According to DFT-LDA, a neutral C vacancy defect (next to 3 C) in carborundum [Cm, No. 8] (30-atom cell) (remark: doubtful) has a density of states within about 0.4 eV of the Fermi level of 0.182 states/eV per atom.
At the DFT (PBEsol) level, NiCo2Si6 [Immm] shows a density of states within about 0.4 eV of the Fermi level of 0.230 states/eV per atom.